formula; symmetry; theory; hole effective mass (harmonic mean over directions) [m_0]
AgAu3Al4S2Te6; P1; EV93; 0.398